Computed values

1. h-BN (space group P63/mmc), Be on B's site next to Be on B's site, at the measured lattice, charge +1, spin 3/2, about C1 symmetry, nucleus: B with 3 N at 1.42 to 1.45 Å, 3.12 Å from the atom with the most spin: DD-PBE0 on HSE06 geometries isotropic ¹¹B hyperfine coupling constant -8.96 MHz, dipolar hyperfine coupling T of ¹¹B (A∥ = a<sub>iso</sub> + 2T) -1.56 MHz, nuclear quadrupole coupling constant of ¹¹B 3.68 MHz, spin-up minus spin-down electron count in the atom's Voronoi cell -0.029 electrons